{"compound": "NbS6SnTi", "space_group": "No. 8", "system": "Sn-site Bi (Bi_Sn), 16.7% Bi", "method": "HISS", "density of states within about 0.4 eV of the Fermi level [states/eV per atom]": 0.226}
{"compound": "NbSi6TaW(010) slab", "space_group": "No. 42", "system": "8.0 Å film", "method": "PET-OMat-S (machine-learned potential)", "surface energy [J/m2]": 1.99}
{"compound": "WB4", "space_group": "P63/mmc", "method": "r²SCAN", "volume [Å³/atom]": 8.3}
{"compound": "Fe3Pd2Rh(100) slab", "space_group": "No. 65", "system": "7.5 Å film", "method": "r²SCAN", "remark": "doubtful: it includes the strain energy of another functional's geometry", "surface energy [J/m2]": 1.99}
{"compound": "Hg2STe(110) slab", "space_group": "No. 122", "system": "8.8 Å film", "method": "N12-SX", "calculated smallest direct gap [eV]": 1.442}
{"compound": "As2NaO7Sc", "space_group": "No. 5", "system": "neutral missing As atom (v_As), 33-atom cell", "method": "LDA", "net spin moment of the cell [μB]": 1, "largest spin moment on one atom [μB]": 0.315}
{"compound": "CoFe4NiSn6", "space_group": "No. 71", "method": "r²SCAN", "remark": "doubtful", "shear modulus (Hill average) [GPa]": 42.51, "Young's modulus (Hill average) [GPa]": 110.2, "highest zone-centre vibration of the computed cell [cm⁻¹]": 257.9, "energy of mixing from Fe2CoSn3 and Fe2NiSn3 in the Cmmm structure [meV/atom]": -2.057, "Poisson's ratio (Hill average)": 0.296, "longitudinal speed of sound in a polycrystal [km/s]": 4.277}
{"compound": "AlBInSb3", "space_group": "No. 8", "method": "GGA-PBEsol", "density of states within about 0.2 eV of the Fermi level [states/eV per atom]": 0.046}
{"compound": "PtAu2Cu3", "space_group": "C2/m", "system": "neutral Cu vacancy (next to 6 Au, 4 Cu and 2 Pt), 36-atom cell", "method": "r²SCAN", "mean outward shift of the defect site's first shell of neighbours [Å]": -0.025, "largest shift of a host atom [Å]": 0.104}
{"compound": "Cd2Ga8SSb8Te", "space_group": "No. 6", "method": "LDA", "remark": "doubtful: it includes the strain energy of another functional's geometry", "energy of mixing from CdGa4Sb4S and CdGa4Sb4Te in the R3m structure [meV/atom]": -1.071}
{"compound": "tetragonal barium molybdate", "system": "Mo-site Co (Co_Mo), 1 in 4", "method": "DSH", "net spin moment of the cell [μB]": 3}
{"compound": "Y6ScAlN8", "space_group": "R-3m", "system": "neutral Y vacancy (site 3 of 3), 48-atom cell", "method": "GGA-PBEsol", "remark": "doubtful: the moment doesn't fit the electron count, so bands are partly filled on this k-mesh", "net spin moment of the cell [μB]": 1.869, "largest spin moment on one atom [μB]": 0.254}